First-principles data

Ba3As2P (P-62m, No. 189), neutral point defect H_i, 36-atom host supercell, chemical potentials taken from the elemental phases by r²SCAN+D3(BJ) → defect formation energy 0.63 eV
InB4PSb4 (I-4, No. 82), neutral point defect In_i, 30-atom host supercell, chemical potentials taken from the elemental phases by N12 (remark: doubtful: it includes the strain energy of another functional's geometry) → defect formation energy 3.57 eV